Calculated properties

compound	case	theory	M_tot (q = +3) [μB]	M_tot (q = +1) [μB]
OZn	Cl–Sn complex (Cl_O–Sn_Zn)	HSE06	0	0